DFT results

Cs2NaGdH2F4 (P-3m1, #164) by r2SCAN → heat of formation -2.48 eV per atom
MnCoPdSn (F-43m) by r2SCAN → heat of formation -0.30 eV per atom
Zr4ON (I41md, #109) by r2SCAN → heat of formation -1.67 eV per atom
Cs2S (R-3m) by r2SCAN+rVV10 → heat of formation -1.10 eV per atom [experimental value: Cs2S (Pnma): formation enthalpy -339.5 kJ/mol (298 K)]
Mg2SnS4 (Fd-3m) by r2SCAN+rVV10 → heat of formation -1.16 eV per atom
Ba4Mo3Se7 (Fm-3m, #225) by r2SCAN → heat of formation -1.50 eV per atom
MgZnAl4O8 (F-43m, #216) by r2SCAN → heat of formation -3.08 eV per atom
Sn3Te2Se (P-3m1, #164) by r2SCAN+rVV10 → heat of formation -0.33 eV per atom
amblygonite (LiAl(PO4)F) by r2SCAN → heat of formation -2.97 eV per atom
LiSrCaMg2AlN4 (P21/m, #11) by r2SCAN → heat of formation -1.04 eV per atom
Mg2NiZn2Ge (C2/m) by HSE06 → heat of formation -0.20 eV per atom
Dy4Sn3O12 (P-1, #2) by r2SCAN → heat of formation -2.96 eV per atom
HfRh (Cmcm, #63) by r2SCAN → heat of formation -0.90 eV per atom [experimental value: HfRh (phase not stated): formation enthalpy -191.6 kJ/mol (standard enthalpy, calorimetry at 1400 K, high-temperature mixing calorimetry)]
LaRu3RhAs12 (R-3) by r2SCAN → heat of formation -0.61 eV per atom
V6CrHg2 (I4/mmm) by r2SCAN → heat of formation 0.08 eV per atom
GdSn2TaV8O28 (P21, #4) by r2SCAN → heat of formation -2.55 eV per atom
Li2SrSiO4 (Ama2) by r2SCAN → heat of formation -2.88 eV per atom
RbSc4Zr2B10O2 (P-6m2, #187) by r2SCAN → heat of formation -1.35 eV per atom
Sc6Nb2C7 (Fm-3m, #225) by r2SCANh → heat of formation -0.67 eV per atom
RbAlW2O8 (P-3m1) by r2SCAN → heat of formation -2.56 eV per atom
Hg2CdZnSeS3 (Cm, #8) by r2SCAN → heat of formation -0.54 eV per atom
CrVO4-type indium vanadate by r2SCAN+rVV10 → heat of formation -2.31 eV per atom
MoOsB2 (P-6m2, #187) by r2SCAN → heat of formation -0.18 eV per atom
monoclinic cobalt monogermanide by r2SCAN → heat of formation -0.05 eV per atom
GaCrO3 (C2/c) by r2SCAN+U → heat of formation -2.27 eV per atom
cubic strontium stannate (Pm-3m, #221) by r2SCAN → heat of formation -2.45 eV per atom
Cs2Pb2O3 (P-1, #2) by HSE06 → heat of formation -1.16 eV per atom
CaPtGe2Te6 (R-3m, #166) by r2SCAN → heat of formation -0.44 eV per atom
Sr3HgSnS4F4 (C2221, #20) by r2SCAN → heat of formation -2.46 eV per atom
Na2InGaTe4 (I-42m) by r2SCAN+rVV10 → heat of formation -0.72 eV per atom
CoNi2Al3Si4 (I4/mmm, #139) by r2SCAN → heat of formation -0.36 eV per atom
K2Ni9In7Sb4 (R-3m, #166) by r2SCAN+rVV10 → heat of formation -0.26 eV per atom